Simulation summary

formula	space group	functional	result
BaBOF3	P21/c	HSE06	calculated minimum direct energy gap 9.29 eV; calculated band gap including spin-orbit coupling 9.14 eV
monoclinic C13H21NO3	#4	r2SCAN+rVV10	calculated minimum direct energy gap 3.58 eV
monoclinic NbRb2F7	#15	HSE06	calculated minimum direct energy gap 6.87 eV; calculated band gap including spin-orbit coupling 6.85 eV
triclinic C12H13CuNO3	#2	HSE06	calculated minimum direct energy gap 2.99 eV
Sr2OClF	C2/m	HSE06	calculated minimum direct energy gap 4.65 eV; calculated band gap including spin-orbit coupling 4.53 eV
monoclinic Ga2Li2Se3S	#5	HSE06	calculated minimum direct energy gap 3.39 eV; calculated band gap including spin-orbit coupling 3.33 eV
rhombohedral RhEuSr3O6	#167	HSE06	calculated minimum direct energy gap 2.37 eV
tuite (Ca3P2O8)	-	HSE06	calculated minimum direct energy gap 7.48 eV; calculated band gap including spin-orbit coupling 7.47 eV
orthorhombic ZrMgO3	#62	HSE06	calculated minimum direct energy gap 5.65 eV; calculated band gap including spin-orbit coupling 5.65 eV
monoclinic IrBa2F8	#12	r2SCAN	calculated minimum direct energy gap 0.57 eV
monoclinic C16H16N2	#14	HSE06	calculated minimum direct energy gap 3.16 eV; calculated band gap including spin-orbit coupling 3.16 eV
MgSi16O32	P2/m	r2SCAN	calculated minimum direct energy gap 2.87 eV